Ru6GeSi5 in Pmmm, neutral Si vacancy (site 1 of 3), 24-atom cell, from the pure elements | DFT (LDA) (remark: doubtful: it includes the strain energy of another functional's geometry) | defect formation enthalpy ΔH<sub>f</sub> 2.11 eV